Calculated properties

[PET-OMat-S (machine-learned potential)] GaAlN2 in P4/nmm, at 2 GPa: average volume per atom = 9 Å³ per atom